Computed values

Compound, Symmetry, System, Theory, Remark, Result
silver bismuth telluride (AgBiTe2), R-3m, starting from the P-3m1 structure, PET-OMAD-S (machine-learned potential), -, energy relative to the R-3m structure 0.00 meV/atom
HfZrTa4Mo2C6, Pm, +0.75% biaxial strain in the (010) plane, r2SCAN meta-GGA, -, lattice constant a 5.455 Å; lattice constant b 3.112 Å; lattice constant c 10.52 Å; density 11.87 g/cm³; mean distance to the nearest neighbour 2.201 Å; shortest distance from Ta to its first shell of neighbours 2.166 Å
Mn8CoNi3Al4, P-43m, -, DFT (PBEsol), doubtful, net magnetic moment 0.41 μB/atom
CH4N2O, P21212, at 2 GPa, r2SCAN+D3(BJ), -, volume 7.2 Å³/atom